Calculated properties

[r2SCAN] BaCa6O(PO4)4 (space group R-3m): hole mass (in the ab plane) = 9.8 m_e
[r²SCAN+rVV10] TiNb2S6 (space group C2/m): wavelength (dip in reflectance) = 410 nm, reflectance (dip in reflectance) = 20 %
[r2SCAN] LaScAgZn (space group F-43m): nearest neighbours (La–Ag) = 3.13 Å, nearest neighbours (La–Zn) = 3.13 Å, nearest neighbours (Sc–Ag) = 3.13 Å
[r²SCAN+rVV10] C20H20Cu5N6O14 (space group P-1): elastic constant (C24) = -2.5 GPa, elastic constant (C25) = -2.1 GPa, elastic constant (C26) = 7.9 GPa, elastic constant (C34) = 1.0 GPa, elastic constant (C35) = 0.3 GPa, elastic constant (C36) = 0.1 GPa
[r²SCAN+rVV10 shifted to the HSE06 gap] C14H10CdN6O6 (space group C2/c): refractive index at long wavelengths = 1.82, electronic permittivity = 3.32, refractive index at 589 nm = 1.91, birefringence at long wavelengths = 0.378, birefringence at 589 nm = 0.478, Abbe number = 11
[r2SCAN] CuTaO3 (space group R-3): quadrupole coupling size (Ta) = 1239 MHz, highest NQR line (Ta) = 266 MHz, field gradient Vzz (O) = 2.55 ×10²¹ V/m², field gradient's asymmetry (O) = 0.35, quadrupole coupling size (O) = 1.58 MHz, highest NQR line (O) = 0.462 MHz
[r2SCAN] Y2RhPd (space group Pmc21): nearest neighbours (Y–Rh) = 2.81 Å, nearest neighbours (Rh–Pd) = 2.87 Å
[r²SCAN+U+rVV10] TlSrMnCl6 (space group P-3): energy above hull = 83 meV/atom, density = 3.68 g/cm³, formation energy with spin-orbit coupling = -1.726 eV/atom